Calculations on Sb0.41Te0.3Ge0.29 glass with r2SCAN with HSE06's shift (remark: a learned potential made the glass) yield a RI at 1550 nm of 5.566.